Computed values

With HSE06, we obtain for Cr on Al's site in wurtzite AlN (space group P63mc) a shortest Cr–N bond length, q = -2 of 2.11 angstrom and a displacement of Cr from the lattice site in charge state -2 of 0.11 angstrom. Calculations on thermal ALD of CoAl on Al/Co-terminated CoAl(110) from Co(EtCp)2, then Al(C2H5)3 (doses: 10 Pa for 2 s then 100 Pa for 10 s, with 5 s purges) with a mean-field microkinetic model on RPBE//rev-vdW-DF2 (worse than guessing on published processes) (remark: this model missed its lab check; the model has no sink for the precursor's carbon, so any that stays limits growth; no growth of CoAl, with solid C favoured; that may be false, as this functional puts deposition too far uphill) yield a net Al growth per cycle at 400 °C of 0.00 atoms/nm² and a net Co growth per cycle at 400 °C of 0.00 atoms/nm². With harmonic transition-state theory on optB88-vdW//rev-vdW-DF2, we obtain for loss of one I from SiI3OC(CH3)(CHC(CH3)(O))* to form SiI2OC(CH3)(CHC(CH3)(O))* and I* on mixed Co/Si-terminated CoSi(100) (remark: the same calculation in rev-vdW-DF2 missed its lab check on barriers; an adsorbate has partly split) a base-10 logarithm of the per-site reverse rate constant in s⁻¹ at 300 °C and unit coverages of -3.3. With r2SCAN ΔSCF on r2SCAN+rVV10 geometries, we obtain for a C atom (in C6H16HfN2; bonded to 3 H and N; one of 2 alike) of the adsorbed product of the step N-H* + N-Hf(NEtMe)3* → (N)2Hf(NEtMe)2* + HNEtMe (earlier: Hf(NEtMe)4 binds at N-H and loses NEtMe as HNEtMe) on β-Si3N4(0001) (6.0 NH2/nm², 6.0 NH/nm²) (adsorbed at a surface density of 0.67 × 10¹⁴ per cm²) (remark: its lab check passed, but had no case like this; the product may have lower forms) a BE(C 1s) relative to E_vac of the surface prior to adsorption (single-line experimental calibration) of 289.67 eV. Calculations on the band of the Si-O stretch of O bonded to C and Si (mixed with the motion of the slab's own bonds; O-C stretch of CH3 bonded to O; 8 modes per cell) on (101) surface of α-cristobalite SiO2 with 4.9 OCH3 groups per nm² (computational cell 1.6 nm² in area) with PBEsol (remark: not checked against measurements; less sure, as it couples to atoms that were held; rough, from few k-points) yield an infrared intensity per cell, sum of the two in-plane polarizations of 440 km/mol. Calculations on an O atom (bonded to H and Si, and to Ru of the surface) of intact adsorbed SiMe3(OH) on bare (0001)-oriented ruthenium surface (adsorbed at a surface density of 0.99 × 10¹⁴ per cm²) with RPBE ΔSCF on r2SCAN+rVV10 geometries (remark: not checked against measurements) yield a core-level O 1s binding-energy shift (relative to O bonded to H and Si in gaseous SiMe3(OH), after adding the adsorbate-free surface's work function) of -0.83 eV. Calculations on the gas-phase reaction SeMe(OiPr) → SeMe + OiPr with a collision-limit estimate on ωB97M(2)//PBE0-D3(BJ) (remark: not checked against measurements) yield an upper-bound log10 k(p→∞) at 200 °C, with k in s⁻¹ of -7.5, an upper-bound log10 k(p→∞) at 300 °C, with k in s⁻¹ of -2.9 and an upper-bound log10 k(p→∞) at 400 °C, with k in s⁻¹ of 0.3. With PBEsol (partly with r2SCAN force constants) + T-matrix and Boltzmann transport, we obtain for Na_In in ZnInGaO4 (space group R3m) (ordered host, 1×10²⁰ defects per cm³ in charge state -2, excluding free-carrier scattering) (remark: the same calculation in r2SCAN missed its lab check on dopants that give free carriers; the change in the bonds probably reaches beyond the atoms calculated; the real, disordered material conducts heat much less well) an average inverse relaxation time for phonon-defect scattering at 0.5 THz (mass term only) of 0.010 ns⁻¹, an average inverse relaxation time for phonon-defect scattering at 1 THz (mass term only) of 0.15 ns⁻¹, an average inverse relaxation time for phonon-defect scattering at 1.5 THz (mass term only) of 0.78 ns⁻¹, an average inverse relaxation time for phonon-defect scattering at 2 THz (mass term only) of 1.6 ns⁻¹, an average inverse relaxation time for phonon-defect scattering at 3 THz (mass term only) of 11 ns⁻¹ and an average inverse relaxation time for phonon-defect scattering at 4 THz (mass term only) of 26 ns⁻¹. With transition-state theory on r2SCAN+rVV10, we obtain for the reaction Si-H* + Mo(PhEt)2 → Si-Mo(PhEt)(PhEt·H)* (Mo(PhEt)2 = bis(ethylbenzene)molybdenum) on dimerized Si(100)-(2×1) surface saturated with one H atom per dimer atom (lateral cell area 1.18 nm², under 10 Pa of gas) (remark: this method missed its lab check on sticking probabilities; a lower path may exist; a structure isn't fully relaxed; an electron probably moves on adsorption; crowded by its periodic images; the saddle may be that of another motion) a log10 of the site-normalised forward rate (s⁻¹) at 250 °C, reverse step neglected of -9.3. With rev-vdW-DF2, we obtain for RhO(cod) adsorbed on Rh(211) (cod: 1,5-cyclooctadiene) a shortest bond from adsorbate Rh to surface Rh of 2.72 angstrom, a closest O(ads)–Rh(surf) contact of 1.95 angstrom, a longest rhodium-carbon bond length in the adsorbate of 2.21 angstrom, a largest C-C bond length inside the adsorbate of 1.54 angstrom and an intra-adsorbate Rh–O bond length of 2.13 angstrom. With ωB97X-D3(BJ), we obtain for the transition state of the gas-phase ligand exchange MoO2Br2 + SiH3N(CH3)2 → MoO2(N(CH3)2)Br + SiH3Br (singlet-state reaction) an absolute value of the imaginary frequency of 83 cm-1 and an overall charge on the first reactant's atoms by Hirshfeld (stockholder) partitioning of -0.03 e. With PBEsol ΔSCF on r2SCAN+rVV10 geometries, we obtain for an O atom (bonded to H and C; donating an H bond to O) of intact adsorbed acetic acid on amorphous HfO2 with 6.7 OH groups/nm² (adsorbed at a surface density of 0.84 × 10¹⁴ per cm²) (remark: not checked against measurements; one small patch, and a learned potential made the glass) an O 1s BE shift (ref. O bound to H and C in AcOH gas) of -1.98 eV. Calculations on an O atom (bonded to 2 In and 1 Ga; 3.79 Å from the defect) at an O vacancy holding one H (charge +1; as H on metal; the missing O was bonded to 3 In and 1 Zn; nearest metals Zn at 1.6 Å, In at 2.1 Å, In at 2.6 Å, Zn at 3.0 Å and In at 3.0 Å) in amorphous 5:1:3 indium-gallium-zinc oxide with r²SCAN (remark: such values missed their lab check; a learned potential made the glass) yield a ¹⁷O quadrupolar coupling constant C_Q of 3.66 MHz and a η (EFG) of 0.66. With r2SCAN+rVV10, we obtain for polar orthorhombic ZrO2 (space group Pca2_1) with 3.12% of the cations replaced by Sc and 3.12% by Nb (zero pressure, single Zr30ScNbO64 SQS realization, uniform (no nucleation or domain walls) switching via Pbcm with through-plane O displacement past the cations) (remark: not checked against measurements) a switching barrier E_b of 127.8 meV per formula unit, a total energy change on polarization reversal with the dopant configuration frozen of -0.2 meV per formula unit and a P_sp (half the switching charge along c) of 66.8 μC/cm². Calculations on a Si_Ga-v_P pair in zinc-blende GaP (minimum-energy configuration at every charge state) with HSE06 (remark: the pair may not be bound; not checked against measurements) yield a defect relaxation volume in charge state +2 at E_F = E_VBM of 2.2 Å^3, a relaxation volume (charge state +2, electron reservoir at the CBM) of -4.2 Å^3, a formation energy shift per percent of tensile biaxial (001) strain, q = +2, at E_F = E_V of -14 meV/%, a strain derivative of the defect formation energy for uniaxial stress along [110] (tensile strain positive), charge state +2, E_F at the VBM, minimum over defect orientations of -10 meV/% and a max. dE_f/dε over orientations (uniaxial stress ∥ [110], tensile ε > 0, q = +2, E_F = E_VBM) of -3 meV/%. With r2SCAN with HSE06 band edges, we obtain for P_i in 4H-SiC (remark: a lower state may be missing; an unsure finite-size correction; such peaks were too low in GaN) a peak emission energy E_em for electron capture at charge +3 (if radiative) of 0.98 eV. Calculations on the reaction of adsorbed NH3 with adsorbed O to give adsorbed NH2 and adsorbed OH on Mo(110) pre-covered with 8.0 O atoms per nm² (slab area 1.12 × 10⁻¹⁴ cm² per cell) with harmonic transition-state theory on r2SCAN+rVV10//rev-vdW-DF2 (remark: the same calculation in rev-vdW-DF2 missed its lab check on clean surfaces' barriers) yield a log10 of the forward rate constant in s⁻¹ at 200 °C, per site at unit coverages of 2.8, a log10 of the forward rate constant in s⁻¹ at 300 °C, per site at unit coverages of 4.5, a log10 of the forward rate constant in s⁻¹ at 400 °C, per site at unit coverages of 5.7 and a base-10 logarithm of the per-site reverse rate constant in s⁻¹ at 300 °C and unit coverages of 6.8. With CCSD(T)//ωB97X-D3(BJ), we obtain for gaseous AlCl(NEtMe) (name: chloro(ethylmethylamido)aluminium) (remark: not checked against measurements) an IP_vert of 7.83 eV, an adiabatic IP (cation undergoes rearrangement) of 6.61 eV, an electron affinity (vertical) of 1.19 eV, an electron affinity (adiabatic) of 1.80 eV and an anion vertical electron detachment energy (VEDE) of 2.23 eV. With r²SCAN, we obtain for H_i in a-In-Ga-Zn-O (In:Ga:Zn = 3:2:1) (174-atom supercell, sample 6, E_F at the CBM, referenced to ½H2) (remark: a learned potential made the glass; the activation energy is too high, to judge by measurements) a ΔE_f(min) + ΔE_m(long-range) for charge state +1 of -0.07 eV. With r2SCAN+rVV10, we obtain for Ti(OiPr)4 adsorbed on bare Ge(100), with buckled dimers (p(2×2)) (associative (non-dissociative) adsorption at 0.39 nm⁻²) a net QTAIM charge of the adsorbate of -0.02 e and a vacuum level shift upon adsorption of -0.64 eV. Calculations on isolated Ti atom on defective free-standing ML 1T-ZrS2 (one V_S, upper S sublayer) with RPBE on r2SCAN+rVV10 geometries (remark: not checked against measurements; may not be converged; a trap on the path costs more to leave; from below, a trap on the path costs more to leave) yield an out-of-plane diffusion barrier across the sheet from the top side, from the landing site of 0.76 eV and a through-layer migration barrier for an atom landing on the lower face, relative to its landing site of 1.68 eV. With r²SCAN, we obtain for an O atom (bonded to 1 In and 2 Ga; 2.27 Å from the defect) at interstitial H (charge -1; as H on metal; nearest metals Ga at 1.7 Å, In at 1.7 Å, Ga at 2.6 Å, In at 2.9 Å and In at 3.4 Å) in amorphous In-Ga oxide (In:Ga = 3:1) (remark: such values missed their lab check; a learned potential made the glass; usually not the lowest form at this charge; includes a lasting rearrangement of the glass) a ¹⁷O quadrupolar coupling constant C_Q of 4.35 MHz and a η (EFG) of 0.74. Calculations on the reaction [C2H3O2]* + Mo(cht)(CO)3 → [C2H3O2]Mo(cht)(CO)2* + CO (Mo(cht)(CO)3 = tricarbonyl(cycloheptatriene)molybdenum) at a full inhibitor layer of acetic acid (bound by AcOH → C2H3O2* + ½ H2; 5.6 per nm²) on bare TiN(100) surface (lateral cell area 1.78 nm², under 10 Pa of gas) with transition-state theory on optB88-vdW//r2SCAN+rVV10 (remark: not checked against measurements; from a constrained structure, not a true saddle; with estimated vibrations) yield a log10 of the first-order rate constant for reaction of the adsorbed species, in s⁻¹, at 250 °C of -32.2. With r²SCAN, we obtain for near-interface V_O, monoclinic ZrO2(001) on amorphous SiO2 (1.5 Å into the monoclinic ZrO2 from interface 1, at a site bonded to 3 Zr, Fermi level at the VBM of monoclinic ZrO2, against O2 molecules) (remark: one site in one model; includes a wider rearrangement of the stack; not checked against measurements) an E_f (q = +2) of 0.86 eV. With r2SCAN+rVV10, we obtain for pseudomorphic hafnium on molybdenum (100) a coherency strain relative to fcc (100) with the same volume per atom (tensile positive) of -0.2 %. With LAK on r2SCAN geometries, we obtain for an In atom (bonded to 6 O; 3.63 Å from the defect) at interstitial H (charge -1; as H on metal; nearest metals In at 1.9 Å, In at 1.9 Å, In at 2.8 Å, In at 3.0 Å and In at 3.3 Å) in non-crystalline In-Ga oxide of metal composition In:Ga = 2:1 (remark: such values missed their lab check, which had only other elements; a learned potential made the glass; usually not the lowest form at this charge; includes a lasting rearrangement of the glass) a ¹¹⁵In quadrupolar coupling constant C_Q of -162 MHz. Calculations on lone Al atom on a substrate-free h-BN monolayer having a single vacancy at an N site (where the adatom comes to rest after approaching the upper face) with r2SCAN+rVV10 (remark: this method missed its lab check) yield a Δz from the sheet mid-plane (positive upward) of 1.88 angstrom. With LDA, we obtain for rutile-phase TiO2 ((110) film at -1% biaxial strain, space group Cmmm, the ideal rutile cell's axes a ≤ b) (remark: the same calculation in r2SCAN+rVV10 missed its lab check; its symmetry isn't settled; r2SCAN+rVV10 missed a lab check of how strain shifts anatase's soft mode; undoped rutile TiO2 comes out much too soft) a soft-mode frequency along the a axis of 101 cm-1, a soft TO mode frequency for E ∥ b of 101 cm-1, a c-axis soft-mode frequency of 98 cm-1, a soft-mode fraction of the ionic dielectric constant along a of 0.77, a fractional soft-mode contribution to ε_ion along b of 0.77 and a relative contribution of the soft mode to the lattice dielectric constant along c of 0.35. With r2SCAN+rVV10, we obtain for RuO4 adsorbed on bare monoclinic WO3(001) (coverage 0.92 per nm², intact) a shortest bond length between an O atom of the adsorbate and an W atom of the surface of 2.36 angstrom and a largest Δd(Ru-O) on adsorption of 0.032 angstrom. With PBE0-D3(BJ), we obtain for gaseous [SnMe2]2 a permanent electric dipole moment of 0.58 D, a HOMO level of -5.60 eV, a calculated HOMO-LUMO energy gap of 2.81 eV, an E_ZPVE of 374.6 kJ/mol, a standard entropy S° at 298 K of 492 J/(mol K) and a harmonic wavenumber of the most intense infrared absorption of 774 cm-1. Calculations on decohesion at a (110) layer of palladium atoms substituting for iron in Fe (space group Im-3m) (Pd coverage 4.55 atoms nm⁻² or 1 per 4 primitive 1×1 cells, no net cell charge, cleavage through a 1.97 Å interlayer gap) with PBEsol yield a decohesion energy without relaxation at a separation of 0.25 Å beyond the equilibrium interplanar spacing of 0.398 J/m2, a decohesion energy without relaxation at a separation of 0.45 Å beyond the equilibrium interplanar spacing of 1.033 J/m2, a decohesion energy without relaxation at a separation of 0.55 Å beyond the equilibrium interplanar spacing of 1.384 J/m2, a decohesion energy without relaxation at a separation of 0.65 Å beyond the equilibrium interplanar spacing of 1.736 J/m2, a decohesion energy without relaxation at a separation of 0.9 Å beyond the equilibrium interplanar spacing of 2.560 J/m2 and a decohesion energy without relaxation at a separation of 1.4 Å beyond the equilibrium interplanar spacing of 3.776 J/m2. With r2SCAN+rVV10, we obtain for a free-standing (10-11) film of 3 cation layers cut from hexagonal (P-3m1) La2O3 (pristine surface, indexed using lattice parameters 3.9, 3.9 and 6.1 Å) (remark: not checked against measurements; the film left that phase as it relaxed, and what it became depends on the search) a ⟨M–O⟩ bond length of 3-coordinated O at the higher-vacuum-level termination of 2.37 angstrom, a Bader charge averaged over O atoms bound to 3 cations on the face of higher vacuum level of -1.36 e, a ⟨M–O⟩ bond length of 4-coordinated O at the higher-vacuum-level termination of 2.41 angstrom and a Bader charge averaged over O atoms bound to 4 cations on the face of higher vacuum level of -1.35 e.